Calculated properties

| crystal | space group | system | theory | remark | total energy with respect to the P21/m-ordered phase [meV atom⁻¹] |
|---|---|---|---|---|---|
| Sc<sub>3</sub>AlN<sub>4</sub> | No. 12 | - | PET-OMAD-S (machine-learned potential) | - | 13.13 |
| BiSbSe<sub>3</sub> | No. 8 | - | DFT (PBEsol) | - | -0.735 |
| ScBiS<sub>3</sub> | No. 2 | P-1 ordered phase, 58% dissimilar pairs | WC | doubtful: it includes the strain energy of another functional's geometry | 14.91 |
| AgNCO | No. 8 | - | r2SCAN meta-GGA | doubtful: it includes the strain energy of another functional's geometry | 35.75 |
| CdSnSTe | No. 1 | - | HSE06 hybrid DFT | doubtful: it includes the strain energy of another functional's geometry | -16.00 |
| TeAsI | No. 8 | Pm ordered phase, 50% dissimilar pairs | HSE06+D3 | - | 7.458 |
| SbSeCl | No. 5 | - | rVV10 | - | 73.08 |
| SnPTe<sub>3</sub> | No. 6 | Pm ordered phase, 50% dissimilar pairs | WC | doubtful: it includes the strain energy of another functional's geometry | 19.21 |
| ZrSeTe | No. 8 | - | r2SCAN+D3(BJ) | - | -4.262 |
| SbAsTe<sub>3</sub> | No. 1 | - | r2SCAN meta-GGA | - | -7.005 |
| Mo2SSe3 | Pmn21 | - | r2SCAN+rVV10 | doubtful: it includes the strain energy of another functional's geometry | 0.249 |